the gas-phase dissociative ionization e⁻ + SnOCl2 → SnCl2 + O⁺ + 2 e⁻
functional: PBE0-D3(BJ)//ωB97X-D3(BJ)
remark: not checked against measurements
thermochemical threshold at 0 K: 16.00 eV

free pair of neutral nitrogen and copper atoms, lowest-lying state found, unrestricted orbitals
functional: scalar-relativistic r2SCAN
mean-square total spin ⟨S²⟩ at a distance of 0.9 Å: 2.01
mean-square total spin ⟨S²⟩ at a distance of 1 Å: 2.01
mean-square total spin ⟨S²⟩ at a distance of 1.1 Å: 2.01
mean-square total spin ⟨S²⟩ at a distance of 1.2 Å: 2.01
mean-square total spin ⟨S²⟩ at a distance of 1.3 Å: 2.01
mean-square total spin ⟨S²⟩ at a distance of 1.4 Å: 2.01

amorphous SiO2 of ordinary density, built by bond switching, reaction Si-O + HF → Si-F + H-O of one molecule with one Si-O bond, lowest found in a search over such bonds
functional: rev-vdW-DF2 on r2SCAN+rVV10 geometries
remark: barely checked against measurements; the glass is a bond-switching model; probably about 0.2 eV too low, to judge by coupled cluster on molecules; the attacked bond doesn't fully break
transition-state energy relative to the gas-phase molecule and pristine glass: 0.19 eV

clean Cu(111) surface, pentakis(dimethylamido)tantalum adsorbed on a full inhibitor layer of acetylacetone (enol) (bound by Hacac → C5H7O2* + ½ H2; 2.7 per nm²), 1.48 nm² supercell
functional: transition-state theory on optB88-vdW//r2SCAN+rVV10
remark: not checked against measurements; with estimated vibrations
lg(k_des/s⁻¹), molecular desorption, T = 150 °C: 10.5
lg(k_des/s⁻¹), molecular desorption, T = 250 °C: 12.2

Si, substitutional Cr (Cr_Si)
functional: DD-RSH-CAM
remark: may be too deep; this method missed its lab check on levels
zero-phonon line for hole capture in charge state -1: 0.87 eV

reaction Sc(Me-amd)Cp2* + H* → Sc(Me-amd)(Cp)* + CpH* on Al/Sc-terminated Al3Sc(111), Me-amd: N,N'-dimethylacetamidinate
functional: optB88-vdW//rev-vdW-DF2
remark: the same calculation in rev-vdW-DF2 missed its lab check; the path may rise further; only an estimate, as no saddle converged
activation energy relative to the separately adsorbed reactants: 1.43 eV

free pair of neutral technetium and hafnium atoms, ΔE = E_pair − ΣE_atom, lowest electronic state identified
functional: scalar-relativistic MP2
remark: not checked against measurements; lacks spin-orbit coupling, which matters here; less sure, as one determinant describes the pair poorly; far from CCSD(T), as second order isn't enough
E_int at R = 1.4 Å: 18.76 eV
E_int at R = 1.5 Å: 7.243 eV
E_int at R = 1.6 Å: 0.350 eV
E_int at R = 1.8 Å: -4.281 eV

Bi2PdO4 [I4cm, #108], r2SCAN lattice parameters and atomic positions
functional: PBEsol + Boltzmann transport with a constant mean free path
remark: the same calculation in r2SCAN missed its lab check; it has a gap, or nearly one, in some functional, so may be no metal
ordinary low-field Hall coefficient RH for B ∥ a at 295 K (negative for electrons): 9.43 ×10⁻¹⁰ m³/C
low-field ordinary Hall coefficient RH at 295 K for B ∥ c: -36.8 ×10⁻¹⁰ m³/C
ordinary ⟨RH⟩ (295 K, B → 0, orientation average): -5.96 ×10⁻¹⁰ m³/C

HBr on a β-Si3N4(0001) substrate with OH and NH areal densities of 6.0 and 6.0 nm⁻², respectively, adsorbed as the whole molecule, 0.67 per square nanometre
functional: ωB97M-V//r2SCAN+rVV10
remark: not checked against measurements; the surface is metastable, as it has a lower form
binding energy to the surface (negative if bound): -0.24 eV

perovskite polymorph of BaSnO3, (001) thin film, -1% in-plane biaxial strain, I4/mcm, pseudocubic setting with a ≤ b, single domain, clamped cell, 0 K
functional: DFT (PBEsol)
remark: not checked against measurements; functionals give different space groups
effective dielectric constant perpendicular to the film plane over a ±1 MV/cm field range: 21.3
out-of-plane induced polarization at 1 MV/cm: 1.80 μC/cm²
stored energy density at an out-of-plane field of 1 MV/cm: 0.90 J/cm³

gaseous HOF, name: hypofluorous acid
functional: ωB97X-D3(BJ)
Hirshfeld charge q(O): -0.12 e
Hirshfeld charge q(H): 0.20 e
Hirshfeld charge q(F): -0.07 e

gas-phase dissociative electron attachment e⁻ + PdH(acac) → PdH + acac⁻, acac: acetylacetonato
functional: ωB97M-V//ωB97X-D3(BJ)
remark: not checked against measurements
thermochemical threshold at 0 K: -0.30 eV

W2CoB2 [Immm], (001) top surface, current in that plane and perpendicular to [100], single crystal with fully diffuse surfaces
functional: r2SCAN + a Boltzmann size-effect model
remark: not checked against measurements; its bulk resistivity comes from a calculation that missed its lab check
thin-film resistivity at 295 K and 5 nm thickness: 18.8 μΩ cm
thin-film resistivity at 295 K and 10 nm thickness: 16.2 μΩ cm
thin-film resistivity at 295 K and 20 nm thickness: 14.8 μΩ cm

amorphous 2:3:1 indium-gallium-zinc oxide, Ga atom (bonded to 5 O; 3.61 Å from the defect) at an O vacancy holding one H (charge +1; as H on metal; the missing O was bonded to 2 In and 1 Ga; nearest metals Ga at 1.7 Å, In at 2.1 Å, In at 3.3 Å, In at 3.5 Å and Ga at 3.6 Å)
functional: DFT (r2SCAN)
remark: such values missed their lab check; a learned potential made the glass
⁷¹Ga NMR quadrupolar coupling parameter C_Q: 21.4 MHz
quadrupolar asymmetry parameter ηQ: 0.68

Ru [P63/mmc], free-standing 1.71 nm thick (0001) film, 8 atomic layers, with 7.9 O atoms/nm² adsorbed in an ordered layer on the top face
functional: DFT (r2SCAN)
remark: this method missed its lab check on elements' work functions
average work function of the top and bottom surfaces: 5.39 eV

cleavage of adsorbed TiCl2 into adsorbed TiCl and one Cl adatom on the Si-terminated (021) face of TiSi2 in the C49 structure (lattice constants ordered a < c < b)
functional: RPBE//rev-vdW-DF2
Ea from the adsorbed reactant: 0.02 eV

ZrF4⁻ + NH3 channel of dissociative attachment to ZrF4(NH3) in the gas phase
functional: r2SCAN-D4//ωB97X-D3(BJ)
remark: not checked against measurements
thermochemical threshold at 0 K: 0.36 eV

gas-phase dissociative ionization e⁻ + Mo(NtBu)Me2 → Mo(NtBu)Me + CH3⁺ + 2 e⁻
functional: PBE0-D3(BJ)//ωB97X-D3(BJ)
remark: not checked against measurements
thermochemical threshold at 0 K: 12.58 eV

gaseous ReOF2, name: difluorooxorhenium
functional: r2SCAN-D4//ωB97X-D3(BJ)
remark: not checked against measurements
vertical ionization potential: 9.52 eV
VEA: 1.20 eV

monoclinic (P21/c) Hf0.5Zr0.5O2 with Sc on 12.5% of the cation sites and Nb on 12.5% of the cation sites, stress-free, one quasi-random Hf12Zr12Sc4Nb4O64 cell
functional: DFT (PBEsol)
remark: not checked against measurements
min(apc, bpc, cpc): 5.083 Å
pseudocubic lattice parameter bpc, with apc ≤ bpc ≤ cpc: 5.168 Å
largest of the three pseudocubic cell lengths: 5.258 Å

a parallel bilayer of PtSe2 on HfS2 midway between AbC AbC and AbC BcA stacking, sites lettered from the bottom, anions in capitals, strained to a common lattice
functional: HSE06-D3(BJ) on r2SCAN+rVV10 geometries
remark: not checked against measurements; sensitive to the layer spacing, which this method didn't relax
stacking energy relative to AbC AbC: 38.17 meV per unit cell

Mo(110) surface reaction Si(CH3)3(N(CH3)2) → Si(CH3)3 + N(CH3)2 (all species adsorbed)
functional: optB88-vdW//rev-vdW-DF2
remark: the same calculation in rev-vdW-DF2 missed its lab check; a lower path, on which other bonds change too, may exist; only an estimate, as no saddle converged
Ea from the adsorbed reactant: 1.09 eV
TS energy vs. gas-phase reactant: -0.09 eV

vacuum-separated ZrO2 (110) slab containing 6 cation planes and constructed from the tetragonal structure (space group P42/nmc), 1 oxygen per 26 Å² of each face exchanged for 2 fluorine apiece, indices for lattice parameters 3.6, 3.6 and 5.2 Å
functional: one-shot HSE06 on r2SCAN+rVV10 orbitals and geometries
remark: not checked against measurements
bulk energy difference ΔE, parent phase minus monoclinic (P21/c) phase: 96.6 meV per cation

amorphous 1:3:2 indium-gallium-zinc oxide, O atom (neighbours Ga at 1.87 Å (which has 4 O), Ga at 1.87 Å (4 O), Ga at 1.88 Å (4 O)), defect-free, melt-quenched sample 4
functional: r2SCAN ΔSCF
remark: not checked against measurements; a learned potential made the glass
core-electron binding energy shift ΔCEBE of O 1s from the O mean in the defect-free film: 0.76 eV

hydroxylated wurtzite ZnO(0001), with 5.6 bridging OH per nm², after adsorbing 1.8 HF per nm², 1.08 nm² cell
functional: r2SCAN+rVV10
remark: a rebuilt layer, which a real surface needn't reach; from a provisional projection; the polar slab has an unscreened field
mean ICOHP per F-Zn bond, added F with 1 Zn neighbors: -1.61 eV
avg. F-Zn bond order from ICOBI, added F on 1 Zn: 0.18

chlorinated m-HfO2(-111) with 9.2 Cl/nm², reaction Hf* + 4 Cl* + 2 PMe3(g) → Hf vacancy + HfCl4(PMe3)2(g) at a top Hf atom (originally bonded to 4 O and 3 Cl), 1.31 nm² surface cell
functional: rev-vdW-DF2//r2SCAN+rVV10
remark: not checked against measurements; includes the strain of a crowded layer; may include a rearrangement of the surface
overall reaction energy per removed atom: -1.04 eV

ordered Sc0.125Al0.875N [Cm, #8], C-on-N substitution (C_N), ordered alloy, Wyckoff position 4b coordinated by 3 Al and 1 Sc atoms at 1.91 Å on average
functional: DD-RSH-CAM
remark: this method missed its lab check on levels
zero-phonon line for hole capture in charge state -1: 3.02 eV
E_rel (h⁺ capture at q = -1): 0.80 eV
avg. phonon energy (h⁺ capture at q = -1): 71 meV
Huang–Rhys factor (lower bound) for hole capture in the -1 charge state: 11.3
classical hole capture barrier (q = -1): 1.53 eV
emission peak energy for radiative hole capture in charge state -1: 2.21 eV

reaction CoCp(CO)2* → Co(cyclo[CCHCHCHCH])(CO)2* + H* on Co(0001)
functional: optB88-vdW//rev-vdW-DF2
remark: this method puts whole depositions too far uphill
surface reaction energy ΔE, each adsorbate in its own cell: 0.01 eV

CH3O-covered Si-terminated Mo5Si3(110), surface cell area 1.01 nm²
functional: rev-vdW-DF2
remark: not checked against measurements
mean formation energy per adsorbate at 1.0 per nm², referenced to CH4(g), H2O(g) and H2(g): -0.10 eV
mean formation energy per adsorbate at 2.0 per nm², referenced to CH4(g), H2O(g) and H2(g): -0.07 eV
mean formation energy per adsorbate at 3.0 per nm², referenced to CH4(g), H2O(g) and H2(g): -0.05 eV
mean formation energy per adsorbate at 6.0 per nm², referenced to CH4(g), H2O(g) and H2(g): 0.10 eV
mean formation energy per adsorbate at 8.0 per nm², referenced to CH4(g), H2O(g) and H2(g): 0.20 eV
mean formation energy per adsorbate at 9.0 per nm², referenced to CH4(g), H2O(g) and H2(g): 0.30 eV

clean NiSi(010) slab (Miller indices referred to the Pnma cell with b shortest), C atom (bonded to O and Mo, and to Si and Ni of the surface) of intact adsorbed Mo(CO)6, adsorbate coverage of 0.89 per nm²
functional: PBEsol ΔSCF on r2SCAN+rVV10 geometries
remark: its lab check passed, but had no case like this; the thin slab distorts; the surface is metastable, as it has a lower form; at best metastable, as a reacted form is lower; a bond of the surface opens
C 1s BE (vs. EF, one-point calibration to experiment): 284.34 eV

HfO2:Gd (6.25 cat%) in the monoclinic P21/c phase with compensating V_O on 1.56% of sites, 0% biaxial strain relative to the polar phase's (001) plane, lowest-energy orientation for this phase, one Hf30Gd2O63 SQS cell
functional: r2SCAN+rVV10
unit-cell volume per cation site: 34.55 Å^3
average in-plane normal stress, (σ1 + σ2)/2, tension positive: -1.2 GPa

monoclinic (P21/c) ZrO2 with Sr on 9.38% of the cation sites and compensating vacancies on 4.69% of the O sites, stress-free, one quasi-random Zr29Sr3O61 cell
functional: HSE06 on r2SCAN+rVV10 geometries
remark: not checked against measurements
total energy relative to the ferroelectric orthorhombic phase (Pca21): -37.3 meV per formula unit